Computed values

M06-SX predicts that trigonal In4NAs3 (P3m1) (cell parameters taken from In4NP3) has a calculated band gap of 0.0 eV.
HSE06 hybrid DFT gives orthorhombic RbTlAg2Te2 (Pnnm) (ordered, space group P2/m, 75% unlike pairs) (remark: doubtful: a label or description may not fit the structure that was computed) a calculated band gap of 1.3 eV.